{"formula": "Pr3MgBi5", "sg": "P63/mcm", "xc": "DFT (r2SCAN)", "mass per unit volume [g cm⁻³]": 9.13, "decomposition energy (negative if stable) [meV atom⁻¹]": 93, "D(EF) [per eV per atom]": 0.57}
{"formula": "rhombohedral zinc aluminum hafnium nitride Zn2Al3Hf2N7", "sg": "R3m, #160", "xc": "DFT (r2SCAN)", "mass per unit volume [g cm⁻³]": 6.96, "decomposition energy (negative if stable) [meV atom⁻¹]": 17, "crystal binding energy relative to isolated atoms [eV/atom]": 5.64}
{"formula": "orthorhombic potassium manganese copper phosphide KMn3CuP3", "sg": "Pmmn, #59", "xc": "DFT (r2SCAN)", "mass per unit volume [g cm⁻³]": 3.99, "decomposition energy (negative if stable) [meV atom⁻¹]": 95, "crystal binding energy relative to isolated atoms [eV/atom]": 3.54, "D(EF) [per eV per atom]": 0.26}
{"formula": "rhombohedral Cl2Cu3O10", "sg": "R-3m, #166", "xc": "r²SCAN+rVV10", "mass per unit volume [g cm⁻³]": 3.57, "decomposition energy (negative if stable) [meV atom⁻¹]": 233, "crystal binding energy relative to isolated atoms [eV/atom]": 3.08}